DFT results

## Mo4GaGeC2 (P-6m2, #187)
HSE06 hybrid DFT results
calculated band gap: 0.0 eV

## Y2CrMoCSi2 (Cm, #8), (010) surface, slab thickness = 5.6 Å
HSE06 hybrid DFT results
calculated band gap: 0.0 eV

## Pt3Ni (Pmmm)
HSE12 results
calculated band gap: 0.0 eV

## MgSnAt4 (C2/m, #12), atomically thin sheet, 2-layer slab
rVV10 results
calculated band gap: 1.6 eV

## MgY4Zn2Al (R-3m)
HSE06 hybrid DFT results
calculated band gap: 0.0 eV

## TiV3In2 (Amm2, #38)
HSE06 hybrid DFT results
calculated band gap: 0.0 eV

## Ti3Mo2Zn, (101)-oriented slab, film thickness ~9 Å, {310}-oriented with respect to the parent cubic axes, Nb in place of the outermost Ti
HSE06 hybrid DFT results
calculated band gap: 0.0 eV

## Y3Au2Ag3 (P-62m, #189), (10-10) surface, slab thickness = 19.1 Å
r2SCAN meta-GGA results
calculated band gap: 0.0 eV